Calculated properties

## aqueous [SrF(OH)(H2O)6], distorted dodecahedral, singlet
ωB97M-V/SMD//B3LYP-D4 with no outer waters results
Sr–F Wiberg bond index: 0.04
WBI(Sr–OH): 0.07
minimum strontium–water Wiberg bond index: 0.04
max Wiberg BO for Sr–aqua bonds: 0.05